- amorphous SiO$_{2}$ surface carrying 4.1 × 10¹⁴ OH/cm², band of the rock of CH3 bonded to N (mixed with the antisymmetric N-C stretch of CH3 bonded to N; the 4th highest in wavenumber of 4 such; 4 modes per cell) at the reacting site after the step O-H* + SiMe2(NMe2)2 → O-SiMe(NMe2)2* + CH4, 1.5 nm² per periodic cell: r2SCAN+rVV10 (remark: such values missed their lab check in r2SCAN+rVV10; one small patch, and a learned potential made the glass; the product may have lower forms) harmonic wavenumber (intensity-weighted mean) 1086 cm-1, harmonic wavenumber with D in place of H 840 cm-1